First-principles data

Q: What does HSE06-D3//r²SCAN+rVV10 give for trimethyl(pyrrolidino)silane adsorbed on hydroxylated monoclinic HfO2(-111), with 2.3 terminal OH and 2.3 bridging OH per nm² (coverage 0.76 × 10¹⁴ cm⁻², molecular state) (remark: not checked against measurements)?
A: The adsorption energy (negative if bound) is -1.45 eV.

Q: What does r²SCAN-D4//ωB97X-D3(BJ) give for the gas-phase ion-pair formation e⁻ + IrH2F → IrHF⁺ + H⁻ + e⁻ (remark: not checked against measurements)?
A: The thermochemical threshold energy at 0 K is 11.85 eV.